Simulation summary

an N dangling bond (backed by two Si) near the interface of Si3N4 on the polar faces of Al0.25Ga0.75N, 1.8 Å into the amorphous Si3N4 from interface 2, the N face, (000-1), of Al0.25Ga0.75N against Si3N4 / TASK (remark: one site in one model; the same calculation in HSE06 missed its lab check) / thermodynamic charge transition level ε(0/-1) referenced to the Al0.25Ga0.75N valence band maximum 1.20 eV
C on Si's site with added H near the interface of nitrided SiO2 on 4H-SiC(11-20), 2.3 Å from interface 1, 4H-SiC side / r²SCAN (remark: one site in one model; the passivant doesn't stay bonded at the defect; not checked against measurements) / passivation reaction energy referenced to H2 molecules, with the Fermi level at midgap of 4H-SiC (negative = exothermic) -0.25 eV